We ran PET-MAD-S 1.6 (machine-learned potential) on ordered PbCdS1.5Se0.5 in R-3m (+3.6% shear deformation between [1-100] and [0001]) and found that its lowest optical phonon at the zone centre (negative if imaginary) is 40.98 cm⁻¹.
We ran EAM (force field) on Cr3Si-type Mo3Al and found that its lowest optical phonon at the zone centre (negative if imaginary) is 158.2 cm⁻¹.
When HgZn3Se3Te in Pmm2 is calculated with HISS, the lowest optical phonon at the zone centre (negative if imaginary) is 34.25 cm⁻¹.
When ordered ZnSe0.125Te0.875 in P3m1 (-2% equibiaxial strain in (10-10)) is calculated with HSE, the lowest optical phonon at the zone centre (negative if imaginary) is 20.45 cm⁻¹.
We ran optB88-vdW on Rb2SeI4 in I4/mmm (using the K2SeI4 cell parameters) and found that its lowest optical phonon at the zone centre (negative if imaginary) is 18.98 cm⁻¹.
When IrSn2 in Fm-3m is calculated with SevenNet-0 (machine-learned potential), the lowest optical phonon at the zone centre (negative if imaginary) is 105.2 cm⁻¹.
When ordered Sn0.75Si0.25O2 in Immm is calculated with rigid-ion Morse (force field), the lowest optical phonon at the zone centre (negative if imaginary) is 130.6 cm⁻¹.
When AgTlSSe in I2_12_12_1 is calculated with PET-OMat-S (machine-learned potential), the lowest optical phonon at the zone centre (negative if imaginary) is 31.28 cm⁻¹, the mean lattice thermal conductivity at 300 K is 1.831 W/(m K) and the mean lattice thermal conductivity at 300 K with a single isotope of each element is 1.836 W/(m K).
We ran GGA-PBEsol on CdZnPb2As4 in I-4 (on the lattice of CdZnPb2Sb4) and found that its lowest optical phonon at the zone centre (negative if imaginary) is 50.42 cm⁻¹.
When Nb6C3N in R3 is calculated with GGA-PBEsol, the lowest optical phonon at the zone centre (negative if imaginary) is 158.6 cm⁻¹, the resistivity from phonons at 300 K (in the basal plane) is 85.26 μΩ cm, the resistivity from phonons at 300 K (along c) is 53.12 μΩ cm, the electron-phonon coupling constant λ is 0.911 and the electrons' mean free path at 300 K is 2.236 nm.
We ran MACE-MPA-0 (machine-learned potential) on SrPtSeO6 in P312 and found that its lowest optical phonon at the zone centre (negative if imaginary) is 109.6 cm⁻¹.
We ran PET-OMAD-S (machine-learned potential) on Cd2SiSeS3 in P1 and found that its lowest optical phonon at the zone centre (negative if imaginary) is 61.23 cm⁻¹.
When ordered Mg0.5Hg0.5Se in I-42d (under uniaxial strain of -1% in the [001] direction) is calculated with GGA-PBEsol, the lowest optical phonon at the zone centre (negative if imaginary) is 28.01 cm⁻¹.
When HfSi2 (hafnium disilicide) in Cmcm (using the NbSi2 cell parameters) is calculated with HSE, the lowest optical phonon at the zone centre (negative if imaginary) is 133.7 cm⁻¹.
We ran GGA-PBEsol on MnCo5P in P4/mmm and found that its lowest optical phonon at the zone centre (negative if imaginary) is 182.1 cm⁻¹.
When La2AgSi3 in P-6m2 is calculated with PET-OMat-S (machine-learned potential), the lowest optical phonon at the zone centre (negative if imaginary) is 93.98 cm⁻¹.
When Pd2Al in Cmc21 (on the lattice of Au2Al) is calculated with r²SCAN, the lowest optical phonon at the zone centre (negative if imaginary) is 49.83 cm⁻¹.
We ran BEEF-vdW on TiCu3 in P4/mmm and found that its lowest optical phonon at the zone centre (negative if imaginary) is 127.8 cm⁻¹.
We ran PET-OMat-S (machine-learned potential) on Zr2VAl3 in R-3m (under uniaxial strain of +2.4% in the [0001] direction) and found that its lowest optical phonon at the zone centre (negative if imaginary) is 113.5 cm⁻¹.
When MoCo5 in P-62m is calculated with PET-OMat-S (machine-learned potential), the lowest optical phonon at the zone centre (negative if imaginary) is 169.1 cm⁻¹.
When BeMgSn2As4 in I-42m is calculated with rVV10, the lowest optical phonon at the zone centre (negative if imaginary) is 71.27 cm⁻¹.
When W2AuPd3 in Pmm2 (+2.4% strain along the [001] axis, no transverse cell relaxation) is calculated with GGA-PBEsol, the lowest optical phonon at the zone centre (negative if imaginary) is 70.03 cm⁻¹.
When ZrPd3Au2 in Cmmm (+1% equibiaxial strain in (001)) is calculated with HSE, the lowest optical phonon at the zone centre (negative if imaginary) is 77.64 cm⁻¹.
When BaBO3 in P1 (at 4.5 GPa) is calculated with GGA-PBEsol, the lowest optical phonon at the zone centre (negative if imaginary) is 71.17 cm⁻¹, the mean electronic relative permittivity is 3.236 and the long-wavelength refractive index (mean over directions) is 1.799.
We ran PET-OMAD-S (machine-learned potential) on V4Nb in R-3m (at 12 GPa) and found that its lowest optical phonon at the zone centre (negative if imaginary) is 164.6 cm⁻¹.
When MgS2 in Pnnm is calculated with HSE, the lowest optical phonon at the zone centre (negative if imaginary) is 91.49 cm⁻¹.
We ran r²SCAN on GaAl2PAs2 in P3m1 (at 4 GPa) and found that its lowest optical phonon at the zone centre (negative if imaginary) is 64.33 cm⁻¹, its mean lattice thermal conductivity at 300 K is 40.47 W/(m K), its lattice thermal conductivity across the c axis at 300 K is 45.67 W/(m K), its lattice thermal conductivity along the c axis at 300 K is 30.07 W/(m K) and its mean lattice thermal conductivity at 300 K with a single isotope of each element is 40.97 W/(m K).
When In3AlP2Sb2 in Cmm2 is calculated with GGA-PBEsol, the lowest optical phonon at the zone centre (negative if imaginary) is 44.55 cm⁻¹, the mean lattice thermal conductivity at 300 K is 10.82 W/(m K) and the mean lattice thermal conductivity at 300 K with a single isotope of each element is 10.89 W/(m K).
We ran GGA-PBEsol on Sr2MgSe3 in P-3m1 and found that its lowest optical phonon at the zone centre (negative if imaginary) is 76.95 cm⁻¹, its mean electronic relative permittivity is 5.937, its mean lattice thermal conductivity at 300 K is 3.423 W/(m K), its lattice thermal conductivity across the c axis at 300 K is 3.083 W/(m K), its lattice thermal conductivity along the c axis at 300 K is 4.104 W/(m K) and its mean lattice thermal conductivity at 300 K with a single isotope of each element is 3.493 W/(m K).
We ran SevenNet-0 (machine-learned potential) on CdSiF6 in R-3 (-2% biaxial strain in the (10-10) plane) and found that its lowest optical phonon at the zone centre (negative if imaginary) is 98.97 cm⁻¹.
We ran GGA-PBEsol on AgMg2AlTe4 in I-42m (at 1.5 GPa) and found that its lowest optical phonon at the zone centre (negative if imaginary) is 30.92 cm⁻¹, its mean electronic relative permittivity is 7.045 and its long-wavelength refractive index (mean over directions) is 2.654.
We ran GGA-PBEsol on NiPtAl2 in P4/mmm (+1.6% strain along the [001] axis, no transverse cell relaxation) and found that its lowest optical phonon at the zone centre (negative if imaginary) is 97.47 cm⁻¹.